First-principles data

MgSe (P63mc)
functional: GGA-PBE
formation enthalpy: -1.25 eV atom⁻¹
experiment: MgSe (NaCl type (B1), Fm-3m): formation enthalpy = -272 kJ/mol, or -1.41 eV/atom (298 K)

LiNi2Si (P63/mmc)
functional: SevenNet-l3i5 (machine-learned potential)
formation enthalpy: -0.41 eV atom⁻¹

La3YO6 (P3m1)
functional: LAK
remark: doubtful: it includes the strain energy of another functional's geometry
formation enthalpy: -3.77 eV atom⁻¹

Cs2FCl (R-3m)
functional: SCAN
remark: doubtful: it includes the strain energy of another functional's geometry
formation enthalpy: -2.53 eV atom⁻¹